{"formula": "AgAlS2", "sg": "P3m1", "case": "+0.5% uniaxial strain along [11-20]", "xc": "DFT-PBEsol", "strain energy [meV per atom]": 0.139, "uniaxial stress (tension positive) [GPa]": 0.524}
{"formula": "purple plague (AuAl₂)", "case": "under biaxial strain of -2% in the (111) plane", "xc": "MACE-MPA-0 (machine-learned potential)", "strain energy [meV per atom]": 9.642, "average in-plane stress (tensile positive) [GPa]": -4.214}
{"formula": "Zr4N5", "sg": "I4/m", "case": "+1.6% biaxial strain in the (001) plane, other dimensions held", "xc": "PET-OMAD-S (machine-learned potential)", "strain energy [meV per atom]": 7.684, "average in-plane stress (tensile positive) [GPa]": 5.539}
{"formula": "HfMo₂N₄V", "sg": "P3m1", "case": "+1% biaxial (0001) strain at constant perpendicular cell length", "xc": "SevenNet-0 (machine-learned potential)", "strain energy [meV per atom]": 4.340, "average in-plane stress (tensile positive) [GPa]": 6.610}